Computed values

A pair made of an Y-on-Hf substitution and a Zr-on-Hf substitution in monoclinic hafnia (charge +1, spin 1, about C1 symmetry, nucleus: Hf with 7 O at 2.06 to 2.18 Å, 2.17 Å from the atom with the most spin) was studied in HSE06 (remark: the isotropic part lacks core polarization), where its ¹⁷⁷Hf isotropic hyperfine parameter a_iso equals -8.82 MHz and its ¹⁷⁷Hf anisotropic hyperfine parameter b (A∥ = a + 2b) equals -0.34 MHz.
A pair made of a Sr-on-Hf substitution and a Ta-on-Hf substitution in ordered Hf₀.₅Zr₀.₅O₂ in Pc, no. 7 (polar orthorhombic phase, Hf and Zr in alternate (001) planes, charge -2, spin 1/2, about C1 symmetry, nucleus: Hf with 7 O at 2.03 to 2.26 Å, 3.75 Å from the atom with the most spin) was studied in DD-PBE0 on HSE06 geometries (remark: hardly checked against measurements for such a metal; the isotropic part lacks core polarization), where its ¹⁷⁷Hf isotropic hyperfine parameter a_iso equals 2.52 MHz and its ¹⁷⁷Hf anisotropic hyperfine parameter b (A∥ = a + 2b) equals 0.40 MHz.
Within r²SCAN on HSE06 geometries, a Co-on-Hf substitution in tetragonal HfSiO₄ (hafnium silicate) in I4₁/amd, no. 141 (charge -1, spin 2, about C2v symmetry, nucleus: Hf with 8 O at 2.10 to 2.28 Å, 3.49 Å from the atom with the most spin, mean of 2 alike) (remark: hardly checked against measurements for such a metal; the isotropic part lacks core polarization) is found to have a ¹⁷⁷Hf isotropic hyperfine parameter a_iso of -1.49 MHz and a ¹⁷⁷Hf anisotropic hyperfine parameter b (A∥ = a + 2b) of -0.08 MHz.